Q: What does PBE give for the (111) surface plane of cubic iron silicide (FeSi2) (Fm-3m, No. 225) (film 6.2 angstroms in thickness)?
A: The density of states within about 0.2 eV of the Fermi level is 0.781 states/eV per atom and the largest spin moment on one atom is 0.000 μB.

Q: What does PBE give for monoclinic intermetallic MnFe2CoNi2 (P2/m, No. 10)?
A: The density of states within about 0.2 eV of the Fermi level is 0.704 states/eV per atom, the spin polarisation near the Fermi level is -42.71 % and the largest spin moment on one atom is 3.098 μB.

Q: What does vdW-DF-C09 give for the (11-20) surface of HfMoN2 (P-6m2) (7.4 Å film)?
A: The density of states within about 0.2 eV of the Fermi level is 0.669 states/eV per atom.

Q: What does r²SCAN give for a (100)-cut slab of manganese aluminum germanide (MnAlGe) (≈8 Å thick, Mn → Fe substitution at the outermost Mn sites)?
A: The density of states within about 0.2 eV of the Fermi level is 0.457 states/eV per atom, the spin polarisation near the Fermi level is -32.99 % and the largest spin moment on one atom is 2.723 μB.